Calculations on the (11-20) surface of TaVMoC2 in R3m (6.0 Å film) with N12 (remark: doubtful: it includes the strain energy of another functional's geometry) yield a surface energy of 3.36 J/m2. With GGA-PBEsol, we obtain for a neutral vacancy on the S sublattice (V_S) in La₃Te₂S in P3̄m1 (24-atom supercell) a density of states within about 0.4 eV of the Fermi level of 0.683 states/eV per atom.